1. MgMnRh2 in #225, same cell size and shape as MgTaRh2: LAK net spin moment 1.2 Bohr magnetons per atom
2. Fe5Al3 in #229, -1% (001) biaxial strain: PBEsol+SOC net spin moment 0.5 Bohr magnetons per atom
3. ZrNi4Sb in #216, +1.2% (001) biaxial strain: HSE06 hybrid DFT net spin moment 0.2 Bohr magnetons per atom
4. Co3Pt3Cu in #8: HISS net spin moment 1.0 Bohr magnetons per atom
5. Fe2WCSn in P4/mmm, on the lattice of Fe2CrCSn: r2SCAN meta-GGA net spin moment 0.8 Bohr magnetons per atom
6. HgRhF6 in #148: HSE06 hybrid DFT net spin moment 0.1 Bohr magnetons per atom
7. double perovskite Cs2NaSmCl6: r²SCAN-L net spin moment 0.5 Bohr magnetons per atom
8. PuIn in #123: PBEsol+SOC net spin moment 2.6 Bohr magnetons per atom
9. Fe4NiAl5 in #123: GGA-PBEsol net spin moment 0.2 Bohr magnetons per atom
10. GdPd2In3 in #191: mBEEF net spin moment 1.2 Bohr magnetons per atom
11. PbCuPt2O6 in #65, same cell size and shape as PbPdPt2O6: r2SCAN meta-GGA net spin moment 0.1 Bohr magnetons per atom
12. LaCoPtSi2 in #129: GGA-PBEsol net spin moment 0.1 Bohr magnetons per atom